First-principles data

According to LDA, FeCo₄Cu₃ in No. 47 (remark: doubtful: it includes the strain energy of another functional's geometry) has an enthalpy of formation of 0.2 eV atom⁻¹.

At the PBEsol level, Nb₄V₂Mo₃ in No. 164 ((0001) biaxial strain, ε_∥ = +2%, ε_⊥ = 0) shows a computed bandgap energy of 0.0 eV.